Q: What does RPBE give for B at the Σ3(111)[1-10] coherent twin boundary in fcc Rh (areal solute density 1.33 atoms/nm²) (remark: the same calculation in r2SCAN missed its lab check; the solute's site lies off the boundary plane)?
A: The segregation energy from its most stable site in bulk Rh (negative if bound) (most stable site) is 0.00 eV.

Q: What does LAK on r2SCAN geometries give for a Zn atom (neighbours O at 1.92, 1.94 and 2.03 Å; H at 1.59 Å; nearest metal Zn at 2.82 Å; 1.59 Å from the defect) at interstitial H (charge -1; as H on metal; nearest metals Zn at 1.6 Å, In at 1.8 Å, Zn at 3.0 Å, Ga at 3.2 Å and In at 3.3 Å) in amorphous InGaZnO4 quenched at 270 K/ps (remark: such values missed their lab check; a learned potential made the glass; usually not the lowest form at this charge; includes a lasting rearrangement of the glass)?
A: The quadrupole coupling C_Q of ⁶⁷Zn is 15.6 MHz and the field-gradient asymmetry η is 0.82.

Q: What does rev-vdW-DF2//r2SCAN+rVV10 give for the reaction CHO2* + H* → HCOOH at a full inhibitor layer of HCOOH (bound by HCOOH + NH2* → CHO2* + NH3; 4.3 per nm²) on a-Si3N4 with 4.3 NH2/nm² and 4.3 NH/nm² (simulation cell cross-section 1.16 nm²) (remark: r2SCAN+rVV10 missed its lab check on layers' densities and losses; its edge-sharing tetrahedra may be unusually reactive; one patch of a glass that a learned potential made; the slab has a lower form)?
A: The reaction energy (to the separated products) is 4.42 eV.

Q: What does PBEsol ΔSCF on r2SCAN geometries give for C on Si's site next to interstitial Na in α-quartz SiO2 (P3221) (charge +1, atom: O with 1 C at 1.42 Å, 1 Si at 1.67 Å and 1 Na at 2.25 Å, 1.4 Å from the defect) (remark: such values missed their lab check)?
A: The core-level O 1s binding-energy shift (relative to the perfect crystal) is 1.46 eV.

Q: What does optB86b-vdW on r2SCAN geometries give for a substitutional Y impurity at the Si site (Y_{Si}) in nickel monosilicide (NiSi) (Pnma) (remark: not checked against measurements)?
A: The solution energy (against bulk Y and bulk Si) is 0.97 eV.

Q: What does r2SCAN+rVV10 give for the reaction [C6H5N]H* + HfCl4 → [C6H5N]HfCl3* + HCl at a full inhibitor layer of aniline (bound by aniline + OH* → C6H6N* + H2O; 2.3 per nm²) on hydroxylated (-111) surface of monoclinic ZrO2, with 4.5 bridging OH groups per nm² (simulation cell cross-section 1.33 nm²) (remark: not checked against measurements; a higher saddle may lie on the way; from a constrained structure, not a true saddle; the true top may be higher)?
A: The transition-state energy (relative to the separated reactants) is -0.47 eV and the activation barrier (from the adsorbed state) is 1.11 eV.

Q: What does transition-state theory on RPBE with r2SCAN+rVV10's prefactor give for a single Ru adatom at a close-packed step of Ir(100) (remark: the same calculation in r2SCAN+rVV10 missed its lab check on barriers; functionals disagree on its spin; the prefactor is assumed, and may be tenfold off)?
A: The rate per path of descending the step by exchange (25 °C) is 1e-07 s⁻¹, the rate per path of descending the step by exchange (100 °C) is 0.00083 s⁻¹, the rate per path of descending the step by exchange (250 °C) is 24 s⁻¹ and the rate per path of descending the step by exchange (400 °C) is 7200 s⁻¹.

Task: estimate the HSE06 result for a Si dangling bond (backed by two Si and one Ge) with added H near the interface of HfO2/SiO2 on Si0.75Ge0.25(001) strained to Si (0.5 Å into the Si0.75Ge0.25 from interface 1, its upper (001) face against SiO2) (remark: one site in one model; shallow levels aren't counted; a lower structure may be missing).
Answer: stable charge across the gap of Si0.75Ge0.25 0.00 e

Q: What does r2SCAN-D4//ωB97X-D3(BJ) give for the gas-phase dissociation La(OH)2 → La(OH) + OH (remark: not checked against measurements)?
A: The bond dissociation energy at 0 K is 5.12 eV.

Q: What does LDA give for yttrium-doped tetragonal HfO2 (P42/nmc), 6.25% of cation sites, with O vacancies on 1.56% (compensating) plus 3.12% (uncompensated) of O sites (cell and ions relaxed to zero stress, single Hf30Y2O61 SQS cell) (remark: the same calculation in r2SCAN+rVV10 missed its lab check; the cell is held, and may deform if free; functionals disagree widely)?
A: The mean static permittivity (at fixed strain) is 37.8, the lowest principal static permittivity (at fixed strain) is 21.9, the middle principal static permittivity (at fixed strain) is 42.9 and the highest principal static permittivity (at fixed strain) is 48.5.

Q: What does HSE06-D3(BJ)//r2SCAN+rVV10 give for the reaction As (second layer) + Si (top layer) → As (top layer) + Si (second layer) (direct exchange between the top two layers; the two bonded atoms swap places directly, with no adatom or vacancy to help) on 2×1-reconstructed clean Si(001) (periodic surface cell, 2.36 nm²) (remark: not checked against measurements; a bare dimer is flat rather than buckled in some state; its electronic state is in doubt)?
A: The reaction energy is -0.95 eV.

Task: estimate the RPBE//rev-vdW-DF2 result for Hf(NH2)* → Hf(NH)* + H* on Hf/N-terminated HfN(100) (remark: the program warned about an electronic state; the barrier may be too low, as DFT didn't follow the whole path).
Answer: activation barrier from the adsorbed reactant 0.82 eV

Task: estimate the r2SCAN+rVV10 result for TiO2 in the rutile structure with Ga on 2 of the Ti sites and H on 2 of the interstitial sites in 8 formula units (lowest-energy configuration found, zero stress, space group P1) (remark: not checked against measurements).
Answer: effective coordination number of Ga 6, largest displacement of Ga from its ideal site 0.04 Å, largest displacement of O from its ideal site 0.25 Å, mean bond length of H 0.984 Å, shortest bond of H 0.982 Å and effective coordination number of H 1

Task: estimate the PBE0-D3(BJ)//ωB97X-D3(BJ) result for the gas-phase dissociation HfH(vinyl)3 → HfH(vinyl)2 + C2H3 (remark: not checked against measurements).
Answer: bond dissociation energy at 0 K 3.68 eV

Task: estimate the r2SCAN+rVV10 result for the reaction O-H* + MoOF4 → O-MoF4(OH)* on Cu2O(100) with a bridging OH density of 5.6 nm⁻², as a model of the native oxide on Cu (simulation cell cross-section 1.43 nm²) (remark: not checked against measurements).
Answer: reaction energy (from the separated reactants to the adsorbed products, with the surface annealed) -1.41 eV

Task: estimate the DD-PBE0 on HSE06 geometries result for Sn on Zn's site in wurtzite ZnO (P63mc) (charge +1, spin 1/2, about C3v symmetry, nucleus: O with 4 Zn at 1.96 to 1.99 Å, 3.79 Å from the atom with the most spin, mean of 9 alike) (remark: probably depends on the cell's size).
Answer: isotropic ¹⁷O hyperfine coupling a -18.8 MHz, axial ¹⁷O hyperfine coupling b (A∥ = a + 2b) -0.83 MHz, quadrupole coupling eQVzz/h of ¹⁷O -0.37 MHz and net spin on the atom (in its Voronoi cell) 0.008 electrons

Task: estimate the r2SCAN+rVV10//rev-vdW-DF2 result for adsorbed SiH4 + adsorbed F → adsorbed SiH3 + adsorbed HF on Si-terminated NbSi2(10-12) (remark: not checked against measurements).
Answer: reaction energy (each species adsorbed separately) 1.10 eV

Task: estimate the BEEF-vdW on rescaled rev-vdW-DF2 geometries result for a single nickel atom substituted into the ruthenium lattice 4.2 Å beneath the (0001) face (remark: the same calculation in rev-vdW-DF2 missed its lab check on pure metals).
Answer: substitution energy (Ni taken from ferromagnetic solid Ni, Ru returned to solid Ru) 0.32 eV

Task: estimate the PBEsol result for rutile-structured TiO2 ((101) film at 50% of the full misfit strain on SnO2, space group P1) (remark: not checked against measurements).
Answer: lowest zone-center optical phonon (24-atom cell, no LO-TO splitting) 24 cm-1 and highest zone-center optical phonon (24-atom cell, no LO-TO splitting) 772 cm-1

Q: What does r²SCAN give for Si on F's site in CaF2 (Fm-3m)?
A: The Bader charge of the Si atom (defect charge +5) is 3.42 e, the Bader charge of the Si atom (defect charge +3) is 1.83 e, the Bader charge of the Si atom (defect charge +2) is 1.07 e, the Bader charge of the Si atom (defect charge +1) is 0.36 e, the Bader charge of the Si atom (defect charge 0) is -0.40 e and the Bader charge of the Si atom (defect charge -1) is -1.16 e.

Task: estimate the r2SCAN with a full core hole result for an O atom (neighbours Ga at 1.85 Å (which has 4 O), In at 2.19 Å (6 O), In at 2.28 Å (6 O), In at 2.36 Å (6 O)) in amorphous In-Ga-Zn oxide (In:Ga:Zn = 3:1:2) (defect-free, quenched sample 3, 1 eV broadening, energy scale calibrated to ZnO's measured peak) (remark: such values missed their lab check; a learned potential made the glass).
Answer: onset of the O K-edge absorption (where the cross-section reaches 0.25 Mb) 532.00 eV, centroid of the O K-edge absorption (over 528 to 548 eV) 538.42 eV, peak energy of the O K-edge absorption (1st of 3 peaks) 533.7 eV, peak energy of the O K-edge absorption (2nd of 3 peaks) 537.2 eV and peak energy of the O K-edge absorption (3rd of 3 peaks) 540.3 eV

Q: What does r2SCAN+rVV10 give for the reaction Al* + 3 F* + 3 HCOOH(g) → Al vacancy + Al(HCOO)3(g) + 3 HF(g) at a top Al atom (originally bonded to 3 O and 3 F) on F-terminated α-Al2O3(0001) (15.3 F/nm²) (1.37 nm^2 surface supercell) (remark: this method missed its lab check on which materials etch)?
A: The overall reaction energy per atom removed is 4.65 eV.

Q: What does RPBE//rev-vdW-DF2 give for the elementary step SiH3CH2CHCH2* → SiH2CH2CHCH2* + H* on the Si-terminated (011) surface of IrSi (axes b < a < c) (remark: a pose with a barely broken bond is lower; it probably has a faster way to split)?
A: The activation barrier from the adsorbed reactant is 0.47 eV.

Q: What does r²SCAN give for an In atom (neighbours O at 2.14, 2.17, 2.17, 2.23, 2.30 and 2.35 Å; nearest metal Zn at 3.06 Å; 4.6 Å from the defect) at an O vacancy (charge +1; the missing O was bonded to 1 In and 3 Zn; nearest metals Zn at 1.9 Å, Zn at 1.9 Å, Zn at 2.5 Å, In at 2.6 Å and In at 3.3 Å) in amorphous InZnO_x (In/Zn = 1/3) (remark: not checked against measurements; a learned potential made the glass; it may ionize in a larger cell; this method's Ga and In couplings were 30 to 70% too small in two measured radicals; the isotropic part lacks core polarization; this form is never the stable one in HSE06)?
A: The isotropic ¹¹⁵In hyperfine coupling is 80.1 MHz, the principal ¹¹⁵In hyperfine value (smallest in size) is 79.4 MHz, the principal ¹¹⁵In hyperfine value (middle in size) is 79.6 MHz and the principal ¹¹⁵In hyperfine value (largest in size) is 81.2 MHz.

Task: estimate the r2SCAN+rVV10 result for multilayer WSe2 (layers: 5, stacking: AbA BaB AcA CbC BcB) (anion positions in capital letters, lowest atomic plane first) (remark: not checked against measurements).
Answer: mean electrostatic potential at layer 5's atoms minus layer 4's (from the bottom) -8.0 mV and electron transfer upward from layer 4 to layer 5 0.08 ×10¹² cm⁻²

Q: What does HISS give for an interstitial H atom close to the interface between SiO2 and 4H-SiC(1-100) (z = 2.3 Å into a-SiO2 (z = 0 at interface 1), nearest bonded atoms 1 O at q = +1 and 1 O at q = -1) (remark: one site in one model; shallow levels aren't counted; probably a metastable form; the H stays a proton, with its electrons on the stack's own atoms; its depth differs with its charge)?
A: The stable charge with the Fermi level at the VBM of 4H-SiC is 1 e and the stable charge with the Fermi level at the CBM of 4H-SiC is -1 e.

Task: estimate the HSE06 result for wurtzite Al0.83Sc0.17N with La on 2.08% of the cation sites (stress-free, one quasi-random Al39Sc8LaN48 cell).
Answer: static permittivity perpendicular to c (at fixed strain) 8.91 and static permittivity along c (at fixed strain) 11.20

Q: What does r2SCAN+rVV10 give for the reaction Hf(NMe2)4 → C8H23HfN4* + H* (by C-H scission; Hf(NMe2)4 = tetrakis(dimethylamido)hafnium) at a full inhibitor layer of 3-hexyne (bound by hexyne → C6H9* + ½ H2; 3.4 per nm²) on bare Co(0001) (1.47 nm² cell)?
A: The reacting C-H distance at the transition state is 1.81 Å, the reacting H-Co distance at the transition state is 1.78 Å and the reacting C-Co distance at the transition state is 3.04 Å.

Task: estimate the r2SCAN+rVV10 result for wurtzite AlN alloyed with Ca and Si at 4.17% and 4.17% of the cation sites, respectively (cell and ions relaxed to zero stress, single Al44Ca2Si2N48 SQS cell).
Answer: static permittivity perpendicular to c (at fixed strain) 8.01 and static permittivity along c (at fixed strain) 9.45

Task: estimate the PBEsol ΔSCF on r2SCAN+rVV10 geometries result for an O atom (bonded to H and C, and to Hf of the surface; donating an H bond to O) of intact adsorbed MeOH on hydroxylated monoclinic HfO2(-111), with 2.3 terminal OH and 2.3 bridging OH per nm² (coverage 0.76 per nm²) (remark: not checked against measurements).
Answer: core-level O 1s binding-energy shift (relative to O bonded to H and C in gaseous MeOH) -1.18 eV

Q: What does PBEsol give for the band of the rock of SiH2 bonded to two Si (the higher in wavenumber of 2 such; one mode per cell) at the reacting site before the step H* + H* → H2(g) (with one atom from each of two neighbouring top atoms that aren't dimerised (SiH-H and SiH-H); each site atom also has an outer H) on H-covered Si(001)-2×1 (2.4 nm² cell) (remark: not checked against measurements; less sure, as it couples to atoms that were held)?
A: The infrared intensity (per cell, field normal to the surface) is 0.1 km/mol.

Q: What does r2SCAN+rVV10 give for Te-doped polar orthorhombic Hf0.5Zr0.5O2 (Pca2₁) with Te on 6.25% of cation sites (cell and ions relaxed to zero stress, single Hf15Zr15Te2O64 SQS cell)?
A: The mean Bader charge of Te is 2.48 e, the mean Bader charge of Hf is 2.73 e, the mean Bader charge of Zr is 2.69 e and the mean Bader charge of O is -1.35 e.